Formula & Symmetry & Case & Theory & Density of electronic states g(E) within roughly 0.4 eV on either side of the Fermi level [states/eV per atom] & Spin polarisation of the electronic states near the Fermi level [%] & Largest on-site spin moment [μ_B] \\
\hline
paramontroseite VO2 & Pnma & +1.8% shear strain between [001] and [100] & DFT (LDA) & 0.612 & 64.09 & 0.976 \\